DFT results

Task: estimate the PBE0-D3(BJ) result for gaseous TeCl(SH).
Answer: molecular dipole moment 1.91 D, HOMO level -6.68 eV, theoretical frontier orbital energy gap 4.28 eV, vibrational zero-point energy 28.1 kJ mol⁻¹, standard-state entropy at 298 K 321 J/(mol K) and harmonic wavenumber of the most intense infrared absorption 360 cm^-1